First-principles data

Formula & Space group & Theory & Theoretical band gap E$_g$ [eV] & experiment \\
\hline
F$_2$Ni$_2$O$_3$Se & Pnma & r2SCAN+U & 3.9 & - \\
FeGeSi$_{30}$ & P1 & HSE06 & 1.2 & - \\
CGd$_2$O$_5$ & Ama2 & HSE06 & 6.0 & - \\
La2MgN2 & I4/mmm & HSE06 & 0.0 & - \\
CuSe$_4$Ti$_2$ & C2/m & HSE06 & 0.0 & - \\
MnHf2S4 & C2/m & HSE06 & 0.0 & - \\
Na2CaIrCl8 & P2/m & r2SCAN+rVV10 & 0.2 & - \\
BiMn2O2(PO4) & Pnma & HSE06 & 3.3 & - \\
GeLa$_4$P$_2$S & P2/m & HSE06 & 0.0 & - \\
Ce$_2$O$_2$Se & P-3m1 & HSE06 & 2.6 & - \\
C22H30CdCl2N10O6S2 & P-1 & HSE06 & 2.7 & - \\
KO$_7$P$_2$Y & Cmcm & HSE06 & 7.1 & - \\
LaIrPdSi2 & I-4m2 & r²SCAN & 0.0 & - \\
Cu$_2$S & R-3m & HSE06 & 1.9 & Cu2S (chalcocite, orthorhombic): band gap = 1.2 eV (direct) \\
C4H5AgN2 & P2_1/c & HSE06 & 4.6 & - \\
MnRh3 & Pmmn & r²SCAN & 0.0 & - \\
Au$_4$CuGa$_2$Sr & R-3m & r²SCAN & 0.0 & - \\
Cu3TiBr2F6 & C2/m & HSE06 & 0.4 & - \\
Zr3IrC & Cmcm & r²SCAN & 0.0 & - \\
As$_3$P & Cmcm & HSE06 & 0.0 & - \\
Cs$_2$MgPu$_2$Se$_6$ & C2/m & HSE06 & 1.3 & - \\
AtBr$_2$Sb & C2/m & HSE06 & 2.2 & - \\
Bi2CuSbS5 & Cmc21 & HSE06 & 1.2 & - \\
SrMgAu2Si2 & P-3m1 & r²SCAN & 0.0 & - \\